Simulation summary

Task: estimate the PW91 result for ordered Sn₀.₅Si₀.₅O₂ (space group Cmmm) ((001) in-plane biaxial strain of -2%).
Answer: calculated bandgap energy 2.34 eV

Task: estimate the MACE-MPA-0+D3(BJ) (machine-learned potential) result for LaTaO₄ (space group P4̄m2).
Answer: lowest optical phonon frequency at Γ (imaginary shown as negative) -143.4 cm⁻¹

Q: What does DFT-PBEsol give for a sheet of GaSBr (on the lattice of CrSBr)?
A: The hole effective mass (harmonic mean over directions) is 0.420 m₀.

Task: estimate the PET-OMat-S (machine-learned potential) result for In₃P₂Sb (space group P3m1).
Answer: C44 21.80 GPa